Computed values

compound  symmetry  case  method  remark  result
TiAl3  I4/mmm  Y migration by the vacancy mechanism, on Al's site, paired with a vacancy of Al  optB86b-vdW on r2SCAN geometries  not checked against measurements; activation energies built on it missed their lab check  migration energy in the (001) plane 1.48 eV; upper limit on the migration energy for diffusion in all three dimensions 2.09 eV; peak energy of the highest impurity–vacancy exchange step, measured from the most strongly bound impurity–vacancy pair 1.48 eV
cobalt aluminide  Pm-3m  under a constant hydrostatic tension of 2 GPa, in tension along [111], other stresses relaxed, stress and strain counted from the hydrostatic state  r2SCAN meta-GGA  run without spin, though a magnetic state lies lower at the highest stress  lateral strain normal to both the tensile axis and [1-10] at 15% elongation -2.6 %; lateral strain normal to both the tensile axis and [1-10] at 17.5% elongation -3.0 %; lateral strain normal to both the tensile axis and [1-10] at 20% elongation -3.4 %; lateral strain normal to both the tensile axis and [1-10] at 22.5% elongation -3.9 %; lateral strain normal to both the tensile axis and [1-10] at 25% elongation -4.3 %; lateral strain normal to both the tensile axis and [1-10] at 27.5% elongation -4.7 %
aluminum nitride  -  Li_Al, net spin 2 μB at charge 0 and 1 μB at charge -1  HSE06 hybrid DFT  such energies were too low in their lab check  vertical optical emission energy, conduction band to defect, charge 0 before capture 3.77 eV; vertical defect-to-conduction-band transition energy, initial charge -1 5.17 eV; vertical optical emission energy, defect to valence band, charge -1 before capture 0.42 eV; vertical photoionisation energy for hole release from charge state 0 1.82 eV
amorphous In-Ga-Zn-O (In:Ga:Zn = 3:2:1)  -  In atom (bonded to 6 O at 2.12 to 2.31 Å), defect-free, quenched sample 5  r2SCAN with semicore states  such values missed their lab check, which had only other elements; a learned potential made the glass  C_Q (e²qQ/h) of ¹¹⁵In -166 MHz